Computed values

compound	space group	case	functional	remark	result
Co4Cu5Si3	P-43m	-	r²SCAN	-	average DOS within approximately ±0.4 eV of the Fermi level 0.752 states/eV per atom
Ag2Ba2CS	P-6m2	neutral point defect S_i, 24-atom host supercell	PBE+D3	-	average DOS within approximately ±0.4 eV of the Fermi level 0.290 states/eV per atom
IrPtSi2	Pmn21	Ru substituting for Ir, 25% Ru	r²SCAN	doubtful: the average over energy may be far from the value at the Fermi level itself, and can even change the other way	average DOS within approximately ±0.4 eV of the Fermi level 0.169 states/eV per atom
SnGe2	P3m1	point defect B_Ge (next to 4 Ge), sublattice concentration 1/16	GGA-PBEsol	-	average DOS within approximately ±0.4 eV of the Fermi level 0.132 states/eV per atom
Al2Cr3TiC2	P3m1	point defect Nb_Cr (site 3 of 3), x_Nb = 16.7%	AM05	-	average DOS within approximately ±0.4 eV of the Fermi level 0.680 states/eV per atom
potarite (HgPd)	-	neutral point defect V_Hg, 32-atom host supercell	LDA	-	average DOS within approximately ±0.4 eV of the Fermi level 0.284 states/eV per atom
C15 W2Hf	-	neutral point defect V_Hf, 24-atom host supercell	GGA-PBE	-	average DOS within approximately ±0.4 eV of the Fermi level 0.717 states/eV per atom
MoTiSe2Te2	P3m1	neutral point defect Se_Te (next to 3 Mo), 24-atom host supercell	PBE+rVV10L	-	average DOS within approximately ±0.4 eV of the Fermi level 0.416 states/eV per atom
Ta4Zr3C7	C2/m	point defect P_C (next to 6 Ta), x_P = 7.14%	rev-vdW-DF2	-	average DOS within approximately ±0.4 eV of the Fermi level 0.294 states/eV per atom
AlTiO3	R-3	point defect Pb_Ti, sublattice concentration 1/8	r²SCAN	-	average DOS within approximately ±0.4 eV of the Fermi level 0.192 states/eV per atom; spin polarization ratio near the Fermi energy 97.56 %; total spin moment per cell 6 Bohr magnetons; largest atomic spin magnetic moment 0.635 Bohr magnetons
MoW2Ta2	I4mm	+3% biaxial strain in the (001) plane	r²SCAN	-	average DOS within approximately ±0.4 eV of the Fermi level 0.564 states/eV per atom
Hf2ZrCN2	I4/mmm	-	r²SCAN	-	average DOS within approximately ±0.4 eV of the Fermi level 0.223 states/eV per atom
Al5Zn2	C2/m	point defect Ge_Al (next to 6 Al and 6 Zn), x_Ge = 6.67%	GGA-PBEsol	-	average DOS within approximately ±0.4 eV of the Fermi level 0.373 states/eV per atom
Ge7C	P3m1	In substituting for Ge (site 5 of 7), 1 in 28	r²SCAN	-	average DOS within approximately ±0.4 eV of the Fermi level 0.138 states/eV per atom
W2NbTaS5O3	Cm	-	LDA	-	average DOS within approximately ±0.4 eV of the Fermi level 0.379 states/eV per atom
Al9Sr2Ba3	R3m	-	GGA-PBEsol	-	average DOS within approximately ±0.4 eV of the Fermi level 0.475 states/eV per atom
SnVNb2O8	Imm2	-	r²SCAN	-	average DOS within approximately ±0.4 eV of the Fermi level 0.298 states/eV per atom; spin polarization ratio near the Fermi energy 55.27 %; largest atomic spin magnetic moment 2.195 Bohr magnetons
Al6NbTa	C2/m	neutral point defect Nb_Al (next to 8 Al, 3 Nb and 1 Ta), 24-atom host supercell	GGA-PBEsol	-	average DOS within approximately ±0.4 eV of the Fermi level 0.329 states/eV per atom
PbSnTa6	Pm-3	neutral point defect V_Sn, 32-atom host supercell	GGA-PBEsol	doubtful: the average over energy may be far from the value at the Fermi level itself, and can even change the other way	average DOS within approximately ±0.4 eV of the Fermi level 1.041 states/eV per atom
Y2PCl3	P4/mmm	neutral point defect V_Y, 24-atom host supercell	GGA-PBEsol	doubtful	average DOS within approximately ±0.4 eV of the Fermi level 0.443 states/eV per atom
CoAl3	Pm-3m	-	revPBE	-	average DOS within approximately ±0.4 eV of the Fermi level 0.390 states/eV per atom
Ta3Se3S	Cm	-	GGA-PBE	-	average DOS within approximately ±0.4 eV of the Fermi level 0.467 states/eV per atom
Hf2SSeTe2	Cm	point defect As_S, sublattice concentration 1/6	PBE+D3(BJ)	-	average DOS within approximately ±0.4 eV of the Fermi level 0.202 states/eV per atom
PbGeSi6C6Sn2	Pm	-	GGA-PBE	-	average DOS within approximately ±0.4 eV of the Fermi level 0.161 states/eV per atom
PdZr3Cu4	Im-3m	-	r²SCAN	-	average DOS within approximately ±0.4 eV of the Fermi level 0.838 states/eV per atom
actinium dihydride	Fm-3m	point defect F_H, sublattice concentration 1/32	r²SCAN+D3(BJ)-ATM	-	average DOS within approximately ±0.4 eV of the Fermi level 0.276 states/eV per atom
Hf2Se3Te	P-3m1	point defect N_Se (site 1 of 3), x_N = 5.56%	optB88-vdW	-	average DOS within approximately ±0.4 eV of the Fermi level 0.211 states/eV per atom
Al5Mo	R-3c	point defect Ga_Al (next to 9 Al and 3 Mo), x_Ga = 10%	r²SCAN	-	average DOS within approximately ±0.4 eV of the Fermi level 0.235 states/eV per atom
fluorite-type PtAl2	Fm-3m	Sn substituting for Al, 1 in 16	GGA-PBEsol	-	average DOS within approximately ±0.4 eV of the Fermi level 0.382 states/eV per atom
NiCo2Si6	P-3m1	-	PW91	-	average DOS within approximately ±0.4 eV of the Fermi level 0.228 states/eV per atom
Al5GaN3As3	P3m1	point defect Hg_Al (site 5 of 5), x_Hg = 20%	PBE+D3	-	average DOS within approximately ±0.4 eV of the Fermi level 0.169 states/eV per atom
Ta3NbO8	C2/m	-	GGA-PBEsol	-	average DOS within approximately ±0.4 eV of the Fermi level 0.412 states/eV per atom